1. tetragonal Hf$_4$CuS$_8$ (I-4m2), neutral V$_{Hf}$, supercell size: 26 atoms: r2SCAN DOS within ~0.4 eV of E$_F$ 0.360 states/eV per atom
2. tetragonal La$_2$NiAu$_3$Ge$_4$ (P-4m2), neutral V$_{Ge}$ (site 1 of 3), 30-atom supercell, referenced to the pure elements: PET-OMAD-S (machine-learned potential) formation energy E$_f$ 0.38 eV
3. monoclinic Au$_5$In (P2/m): r2SCAN separation of the closest pair of atoms 2.898 Å
4. Hf$_2$Zr$_2$S$_5$Te$_3$, As$_{S}$ (site 3 of 5) in a sheet, substituted fraction x = 1/15: HISS DOS within ~0.4 eV of E$_F$ 0.073 states/eV per atom
5. tetragonal Co$_2$Pt$_3$Cu (101) (P4/mmm), 10.4 Å thick: AM05 DOS within ~0.2 eV of E$_F$ 1.032 states/eV per atom, spin polarisation of the electronic states near the Fermi level -57.55 %, maximum site-projected spin moment 2.029 μ_B
6. orthorhombic PbCd$_3$Se$_3$Te (Pmm2), neutral V$_{Se}$ (next to 3 Cd and 1 Pb), 32-atom supercell, referenced to the pure elements: PET-OMat-S (machine-learned potential) formation energy E$_f$ 2.33 eV
7. orthorhombic Ag$_5$CuSn$_2$ (Fmm2), neutral V$_{Cu}$, supercell size: 32 atoms: PBEsol DOS within ~0.4 eV of E$_F$ 0.288 states/eV per atom
8. SrBa2PbTe4 (P2/m): OFR2 computed electronic band gap 2.11 eV